the reaction SiHCl* → SiH* + Cl* on Mo/Si-terminated tetragonal MoSi2(110) was studied in rev-vdW-DF2 (remark: this method missed its lab check), where its activation barrier from the adsorbed reactant equals 0.09 eV. Within rev-vdW-DF2, bond cleavage in CH₂CH* yielding C₂H₂* + H* on ε-TaN(101̄1) terminated by N atoms (remark: this method missed its lab check; the barrier may be too low, as DFT didn't follow the whole path) is found to have an activation barrier from the adsorbed reactant of 0.38 eV. Within RPBE//rev-vdW-DF2, the elementary step SiOH* + * → OH* + Si* on Ru(0001) is found to have an activation barrier from the adsorbed reactant of 1.65 eV. Within RPBE//rev-vdW-DF2, the elementary step CHCHCHCHC* + * → CCHCHCHC* + H* on Ir(211) is found to have an activation barrier from the adsorbed reactant of 0.38 eV. Within RPBE//rev-vdW-DF2, MoO(OH)Cl₂(ads) → MoOCl₂(ads) + OH(ads) on Mo(321) (remark: further bonds break past the saddle) is found to have an activation barrier from the adsorbed reactant of 0.42 eV. Within rev-vdW-DF2, the reaction Al(CH3CH(CH2)CH3)(Me-amd)* → Al(CH3CH(CH2)CH3)* + Me-amd* on Al-terminated RuAl(100) (Me-amd: N,N'-dimethylacetamidinate) (remark: this method missed its lab check) is found to have an activation barrier from the adsorbed reactant of 0.70 eV. Within r²SCAN+rVV10//rev-vdW-DF2, CH₃CH* → CH₂CH* + H* on Al/Ir-terminated IrAl(110) (remark: the same calculation in rev-vdW-DF2 missed its lab check) is found to have an activation barrier from the adsorbed reactant of 0.44 eV. Within rev-vdW-DF2, TiBr₄* → TiBr₃* + Br* on N/Ti-terminated TiN(100) (remark: this method missed its lab check) is found to have an activation barrier from the adsorbed reactant of 0.98 eV and an energy of the transition state relative to the gas-phase reactant of -2.80 eV. Within r²SCAN+rVV10//rev-vdW-DF2, the reaction SiOC(CH3)(CHC(CH3)(O))* → acac* + Si* on Si-terminated MnP-type RhSi(011) (axes b < a < c) (acac: acetylacetonate) (remark: the same calculation in rev-vdW-DF2 missed its lab check) is found to have an activation barrier from the adsorbed reactant of 1.09 eV. Within RPBE//rev-vdW-DF2, dissociation of adsorbed C₂H₄ into 2 adsorbed CH₂ on Rh(211) is found to have an activation barrier from the adsorbed reactant of 1.11 eV and an energy of the transition state relative to the gas-phase reactant of 0.18 eV. the dissociation step *cyclo[C(CH₂CH₃)(SiCl₃)CHCHCHCH] → *C5H4Et + *SiCl₃ on IrSi(011) (Si-terminated, axes b < a < c) was studied in optB88-vdW//rev-vdW-DF2 (remark: the same calculation in rev-vdW-DF2 missed its lab check; only an estimate, as no saddle converged), where its activation barrier from the adsorbed reactant equals 1.97 eV and its energy of the transition state relative to the gas-phase reactant equals 0.16 eV. the reaction SiH3I* → SiH3* + I* on Si-terminated Mo3Si(110) was studied in r²SCAN+rVV10//rev-vdW-DF2 (remark: the same calculation in rev-vdW-DF2 missed its lab check; it probably has a faster way to split), where its activation barrier from the adsorbed reactant equals 0.04 eV and its energy of the transition state relative to the gas-phase reactant equals -1.79 eV. SiH₂OC(CH₃)(CHC(CH₃)(O))* → acac* + SiH₂* on Cu(111) (acac: acetylacetonate) was studied in optB88-vdW//rev-vdW-DF2 (remark: the same calculation in rev-vdW-DF2 missed its lab check), where its activation barrier from the adsorbed reactant equals 0.89 eV. Within RPBE//rev-vdW-DF2, the elementary step CH₃NHC* + * → CH₃NC* + H* on Co(0001) is found to have an activation barrier from the adsorbed reactant of 1.34 eV. Within RPBE//rev-vdW-DF2, decomposition of adsorbed CH₃CHCH₂N(CH₃)CH₃ to adsorbed CH₃CHCH₂ and adsorbed N(CH₃)₂ on Al-terminated θ-CuAl₂(001) is found to have an activation barrier from the adsorbed reactant of 1.00 eV. Within RPBE//rev-vdW-DF2, the reaction SiBrI* → SiBr* + I* on Si-terminated TiSi(210) (axes b < c < a) is found to have an activation barrier from the adsorbed reactant of 0.15 eV.